With rev-vdW-DF2//r2SCAN+rVV10, we obtain for tetrakis(dimethylamido)hafnium adsorbed on a full inhibitor layer of butanethiol (bound by BuSH + NH2* → C4H9S* + NH3; 3.4 per nm²) on 2×1 reconstruction of Si(100) with one NH2 and one H coadsorbed on each dimer and NH2 at the same end of every dimer in a row (slab cell with a surface area of 1.18 nm²) (remark: not checked against measurements) a molecular adsorption energy (negative if bound) of -0.60 eV.
Calculations on MoO2Cl2 adsorbed on a full inhibitor layer of 3-hexyne (bound by hexyne + H* → C6H11*; 2.7 per nm²), less one molecule per cell, on amorphous WO3 with 4.1 OH per nm² (a model of tungsten's native oxide) (1.46 nm² cell) with HSE06-D3(BJ)//r2SCAN+rVV10 (remark: not checked against measurements; one patch of a glass that a learned potential made) yield a molecular adsorption energy (negative if bound) of -0.76 eV.
With ωB97M-V//r2SCAN+rVV10, we obtain for HfCl4 adsorbed on a full inhibitor layer of octylphosphonic acid (bound by OctPO3H2 + NH2* → PC8H18O3* + NH3; 4.3 per nm²), less one molecule per cell, on a-Si3N4 with an areal density of 4.3 per nm² for NH2 and 4.3 per nm² for NH (slab cell with a surface area of 1.16 nm²) (remark: not checked against measurements; one patch of a glass that a learned potential made; the reference layer relaxed to a lower form; the slab has a lower form) a molecular adsorption energy (negative if bound) of -0.42 eV.
With r2SCAN+rVV10, we obtain for tris(tert-butoxy)(hydroxy)silane adsorbed on a full inhibitor layer of (dimethylamino)trimethylsilane (bound by SiMe3(NMe2) + H* → SiC3H9* + C2H7N; 0.7 per nm²) on methylated amorphous SiO2 (a model of SiOCH), with 2.8 Si-CH3 and 1.4 OH per nm² (1.45 nm² cell) (remark: not checked against measurements; one patch of a glass that a learned potential made; the slab may have a lower form) a molecular adsorption energy (negative if bound) of -0.94 eV.